transition-state theory on HSE06-D3(BJ)//r2SCAN+rVV10 run on Cl-terminated α-cristobalite SiO2(101) (4.9 Cl nm⁻²), etch step (*O)3SiCl + HF(g) + HF(g) → (*O)2SiClF + *OH + HF(g) (HF breaking the Si-O back bond, with a second HF as the proton's relay), 1.63 nm² supercell (remark: r2SCAN+rVV10 missed its lab check on barriers; the products lie above the transition state) finished: log₁₀ of the surface reaction rate constant k (s⁻¹) from the adsorbed state at 25 °C = -6.0, log₁₀ of the surface reaction rate constant k (s⁻¹) from the adsorbed state at 250 °C = 1.5, log₁₀ of the surface reaction rate constant k (s⁻¹) from the adsorbed state at 600 °C = 5.5
DD-r2SCAN run on wurtzite GaN (P63mc), interstitial H adjacent to a substitutional Cd impurity at the Ga site, lowest-energy configuration for each charge state (remark: not checked against measurements) finished: lowest eigenvalue of the elastic dipole tensor in charge state 0 (positive for lattice expansion) = 11.4 eV, intermediate eigenvalue of the elastic dipole tensor in charge state 0 (positive for lattice expansion) = 15.6 eV, largest principal value of the elastic dipole tensor in charge state 0 (positive for lattice expansion) = 15.8 eV
r2SCAN + T-matrix and Boltzmann transport run on 4H-SiC (P63mc), substitutional Fe impurity at the C site, 4H polytype, quasi-cubic (k) C site, charge +1, 1 unpaired electron, Fe relaxed off the site, like an interstitial beside a vacancy, no free-carrier scattering, 1e20 defects/cm³, 300 K, relaxation-time approximation (remark: this method missed its lab check on dopants that give free carriers; the defect's scattering is probably a little low; leaves out scattering by the defect's spin or reorientation; may not be converged in the phonon mesh) finished: frequency below which phonons contribute 50% of κL = 2.1 THz, phonon MFP Λ at κ_cum/κL = 50% = 2000 nm
optB88-vdW//rev-vdW-DF2 run on SiH2I on Ni/Si-terminated NiSi(111) + 1.9 Me-amd/nm² precoverage, 1.54 nm² cell, Me-amd: N,N'-dimethylacetamidinate (remark: the same calculation in rev-vdW-DF2 missed its lab check on clean surfaces; the layer rearranges into a higher form than its reference, and a lower one may exist; the search may have missed a lower arrangement of the layer; the clean surface's cell may differ in width) finished: ΔE_ads relative to the clean surface (positive = weaker adsorption) = -0.07 eV
optB88-vdW//rev-vdW-DF2 run on decomposition of MoO2Br2* to MoO2Br* + Br* over silicon-terminated tetragonal MoSi2(112) with preadsorbed chlorine (8.1 atoms/nm²), 1.24 nm² surface supercell (remark: the same calculation in rev-vdW-DF2 missed its lab check on clean surfaces' barriers; the layer has a lower arrangement that the search missed; the barrier may be far too high, as the path may not begin at the reactant's lowest pose; the saddle has no imaginary mode on a rigid slab; the surface itself rearranges; the layer rearranges into a higher form than its reference, and a lower one may exist; may include a further rebuilding of the surface) finished: transition-state energy relative to the gas-phase reactant = 0.58 eV
DFT-r2SCAN run on near-interface Ga vacancy in a pseudomorphic Al0.25Ga0.75N/GaN(0001) heterostructure, GaN (0001) Ga-face against Al0.25Ga0.75N, interface 1, 1.0 Å into GaN, site bonded to 4 N (remark: one site in one model; the defect moves or rebonds away from this site; a broken-symmetry spin state; the same calculation in HSE06 missed its lab check) finished: U_eff = E(q+1) + E(q−1) − 2E(q) at q = +2 = -0.48 eV, U_eff = E(q+1) + E(q−1) − 2E(q) at q = +1 = 0.18 eV
LAK on r2SCAN geometries run on amorphous In-Ga-O with In:Ga = 1:1, O atom (bonded to 2 In and 1 Ga; 2.46 Å from the defect) at an O vacancy with one H 3.3 Å away (charge -1; as H on metal; the missing O was bonded to 1 In and 2 Ga; the metals nearest to the vacant site are In at 1.5 Å, Ga at 1.7 Å, Ga at 2.7 Å, Ga at 3.5 Å and In at 3.7 Å) (remark: such values missed their lab check; a learned potential made the glass; metals trap two of the electrons, and in HSE06 such forms are almost never as stable as charge +1) finished: ¹⁷O NMR quadrupolar coupling parameter C_Q = 4.03 MHz
DD-r2SCAN run on rutile (TiO2), substitutional Os impurity at the Ti site, net magnetization 2 μB (q = 0), 1 μB (q = -1) (remark: depends on the cell's size; the host also self-traps holes; such values missed their lab check) finished: vertical optical emission energy, defect to valence band, charge -1 before capture = 2.17 eV, E_abs for hole photoemission to the valence band from q = 0 (vertical) = 3.38 eV
DD-PBE0 on HSE06 geometries run on monoclinic HfO2 (P21/c), substitutional Ta impurity at the Hf site adjacent to a substitutional In impurity at the Hf site, charge -1, spin 1/2, about C1 symmetry, nucleus: Hf with 7 O at 2.05 to 2.25 Å, 3.43 Å from the atom with the most spin (remark: hardly checked against measurements for such a metal; the isotropic part lacks core polarization) finished: isotropic hyperfine coupling constant of ¹⁷⁷Hf = 7.54 MHz, dipolar ¹⁷⁷Hf hyperfine coupling constant T (A∥ = a_iso + 2T) = 0.27 MHz
DFT-HSE06 run on wurtzite AlN (P63mc), substitutional Ir impurity at the Al site, net magnetization 0 μB (q = +2), 1 μB (q = +1) finished: (+2/+1) CTL above the VBM = 1.59 eV, (+2/+1) CTL below the CBM = 4.01 eV
r2SCAN ΔSCF run on amorphous In-Zn oxide (In:Zn = 1:5), O atom (neighbours Zn at 1.91 Å (which has 3 O), Zn at 1.98 Å (4 O), Zn at 2.05 Å (4 O), In at 2.27 Å (5 O); 1.65 Å from the defect) at an O vacancy (charge +2; the missing O was bonded to 4 Zn; nearest metals Zn at 1.9 Å, Zn at 2.2 Å, Zn at 2.5 Å, Zn at 2.5 Å and Zn at 3.3 Å) (remark: not checked against measurements; a learned potential made the glass; without the cell's charged background, about 0.2 eV higher per unit of positive charge) finished: O 1s binding energy relative to the average for oxygen in the defect-free film = 0.81 eV
DFT-r2SCAN run on rhombohedral BaTiO3 (R3m), Pt on Ba's site (remark: this charge state isn't settled) finished: platinum Bader net charge at a total defect charge of +6 = 1.77 e, platinum Bader net charge at a total defect charge of +5 = 1.64 e, platinum Bader net charge at a total defect charge of +2 = 1.48 e, platinum Bader net charge at a total defect charge of +1 = 1.14 e, platinum Bader net charge at a total defect charge of 0 = 0.81 e
DFT-r2SCAN run on amorphous Pd80Si20 with one added La atom, largest interstitial voids as initial sites, relaxed, arithmetic mean over sites (remark: not checked against measurements; a learned potential made the glass) finished: solution energy relative to bulk La = -1.89 eV
DFT-HSE06 run on ordered Hf0.5Zr0.5O2 (Pc), interstitial H adjacent to a substitutional C impurity at the O site, at an O site coordinated by 2 Hf and 1 Zr (mean distance 2.11 Å), magnetic moment 1 μB in charge state 0 and 0 μB in charge state -1, metastable configuration in charge state -1 (remark: one charge is never the lowest (negative U); such barriers missed their lab check, and real ones can be far lower) finished: ΔEb for electron capture, q = 0 (classical, from potential energy curves along the configuration coordinate) = 0.88 eV, Marcus activation energy for electron capture by the defect in charge state 0 = 0.65 eV
DFT-r2SCAN run on amorphous In-Zn-O with In:Zn = 2:1, Zn atom (bonded to 5 O; 3.82 Å from the defect) at an O vacancy (charge 0; the missing O was bonded to 3 In and 1 Zn; nearest metals Zn at 1.8 Å, In at 1.8 Å, In at 2.5 Å, In at 2.7 Å and Zn at 3.8 Å) (remark: not checked against measurements; a learned potential made the glass; with the core hole its sign may differ) finished: initial-state ΔBE(Zn 1s) vs. the Zn mean in the defect-free film = -0.20 eV, initial-state chemical shift of the Zn 1s XPS binding energy from the same atom's defect-free value = -0.03 eV
LAK on r2SCAN geometries run on N-substituted CdTe (F-43m, 3.12% N occupancy on the Te site, 4.5×10²⁰ cm⁻³), neutral dopant repeated periodically, cell clamped at the dopant-free r2SCAN+rVV10 lattice, SO coupling ignored (remark: the same calculation in HSE06 missed its lab check) finished: theoretical carrier-induced bandgap shift at matched hole density (undoped host, uniform neutralising background) = 0.007 eV, optical band gap widening (undoped host, same hole concentration, jellium background) = 0.257 eV, hole effective mass from the plasma frequency (undoped host in jellium, same p) = 0.622 m_0, unscreened plasma frequency ħω_p (undoped host, same hole density, compensating jellium) = 1.00 eV